We ran HSE06 on the Al_Zr–N_O pair in baddeleyite (zirconium dioxide) (charge -1, spin 1/2, on the O site with 3 Zr at a mean 2.09 Å, about C1 symmetry, nucleus: Zr with 6 O at 2.04 to 2.29 Å and 1 N at 2.20 Å, 2.2 Å from the atom with the most spin) (remark: this charge is never the stable one) and found that its C_Q(⁹¹Zr) is -23.3 MHz, its η_Q is 0.76, its Voronoi spin population of the atom is 0.001 electrons, its s-orbital spin population in the atom's PAW sphere is -0.003 electrons, its N_d↑ − N_d↓ in the atom's PAW sphere is -0.003 electrons and its f component of the site's PAW-sphere spin magnetisation is 0.001 electrons.